* rhombohedral Bi$_2$Te$_3$, substitutional titanium on the bismuth site: r²SCAN+rVV10 shortest Ti–Te bond length, q = +1 2.79 angstrom, off-center displacement of Ti (charge state +1) 0.22 angstrom, shortest Ti–Te bond length, q = 0 2.85 angstrom, off-center displacement of Ti (charge state 0) 0.23 angstrom